First-principles data

the gas-phase dissociative ionization e⁻ + V(SH) → V⁺ + SH + 2 e⁻
functional: PBE0-D3(BJ)//ωB97X-D3(BJ)
remark: not checked against measurements
thermochemical threshold at 0 K: 9.99 eV

Mo in Im-3m, under a constant hydrostatic pressure of 8 GPa, in tension along [100], other stresses relaxed, stress and strain counted from the hydrostatic state
functional: r²SCAN
strain enthalpy at 1% tensile strain: 2.0 meV atom⁻¹
strain enthalpy at 2.5% tensile strain: 12.3 meV atom⁻¹
strain enthalpy at 5% tensile strain: 47.1 meV atom⁻¹
strain enthalpy at 7.5% tensile strain: 100.1 meV atom⁻¹
strain enthalpy at 10% tensile strain: 166.3 meV atom⁻¹
strain enthalpy at 12.5% tensile strain: 239.9 meV atom⁻¹